| Crystal | Symmetry | System | Theory | Work function Φ [eV] |
|---|---|---|---|---|
| Au3GaSn | P21/m | (001) surface, 8.6 Å film | HSE06 | 4.4 |
| Sc$_3$BiTe$_2$ | - | (001)-oriented slab, about 12 Å thick (on the ordered crystal's own axes), with S for the outermost Te | mBEEF | 3.1 |